{"compound": "tetragonal magnesium tin nitride", "space_group": "I-42d, #122", "system": "Co_Sn defect", "method": "r²SCAN with HSE06 band edges", "no-phonon line energy for electron trapping by the defect in charge state +2 [eV]": 1.82, "reorganization energy for electron capture by the q = +2 defect [eV]": 0.30, "average phonon energy ⟨ħω⟩ for electron trapping at a defect of charge +2 [meV]": 78, "PL peak position for radiative electron capture by the +2 charge state [eV]": 1.52, "emission bandwidth at 300 K for electron capture by a center of charge +2 [eV]": 0.38}